Formula, Symmetry, System, Functional, Volume [Å3/atom]
trigonal La2Ir intermetallic, #164, -, r²SCAN, 36
hexagonal lanthanum yttrium oxide LaYO3, #187, -, vdW-DF3-opt2, 21
rhombohedral MgCd6SeTe6, #160, -, PET-OMat-S+D3(BJ) (machine-learned potential), 33
Cs2CaCl4, I4/mmm, -, vdW-DF3-opt2, 35
triclinic Zn2TeS, #1, -, PET-OMat-S+D3(BJ) (machine-learned potential), 24
monoclinic cesium potassium silver oxide CsKAg2O4, #5, ε_biax = -3% in the (001) plane, r²SCAN+D3(BJ), 21
orthorhombic beryllium mercury cadmium telluride BeHgCdTe3, #44, -, HSE06, 31
trigonal Hg6S3Se2Te, #156, -, HISS, 28